{"formula": "TaNb2MoCo8 intermetallic", "sg": "#115", "xc": "TPSS", "electronic DOS in a window of about ±0.4 eV centered on the Fermi energy [states/eV per atom]": 1.539, "spin polarisation near the Fermi level [%]": -12.46, "largest on-site spin moment [μB]": 0.476}
{"formula": "manganese tetraboride", "sg": "#71", "case": "alternating spin-up and spin-down (001) planes", "xc": "DFT-PBEsol", "remark": "doubtful", "electronic DOS in a window of about ±0.4 eV centered on the Fermi energy [states/eV per atom]": 0.174}
{"formula": "Au5Cu3Sn8 intermetallic", "sg": "#12", "case": "+1.5% biaxial strain parallel to (001)", "xc": "DFT-PBE", "electronic DOS in a window of about ±0.4 eV centered on the Fermi energy [states/eV per atom]": 0.372, "energy difference ΔE with respect to the unstrained lattice [meV/atom]": 3.007, "⟨σ∥⟩ (tension positive) [GPa]": 1.369}
{"formula": "Nb3Ta3C2N4", "sg": "#164", "xc": "DFT (LDA)", "electronic DOS in a window of about ±0.4 eV centered on the Fermi energy [states/eV per atom]": 0.410}
{"formula": "ReMo3S8", "sg": "Imm2", "xc": "DFT (LDA)", "electronic DOS in a window of about ±0.4 eV centered on the Fermi energy [states/eV per atom]": 0.235}
{"formula": "EuSrO2", "sg": "Pm", "xc": "DFT-PBE", "electronic DOS in a window of about ±0.4 eV centered on the Fermi energy [states/eV per atom]": 0.532, "spin polarisation near the Fermi level [%]": 81.77, "largest on-site spin moment [μB]": 6.592, "energy relative to the P2/m ordering [meV/atom]": -3.035}
{"formula": "TaW2SnS8 (tantalum tungsten tin sulfide)", "sg": "#25", "xc": "r2SCAN+rVV10", "electronic DOS in a window of about ±0.4 eV centered on the Fermi energy [states/eV per atom]": 0.319}
{"formula": "tungsten disulphide", "sg": "#205", "xc": "DFT-PBE", "electronic DOS in a window of about ±0.4 eV centered on the Fermi energy [states/eV per atom]": 1.030}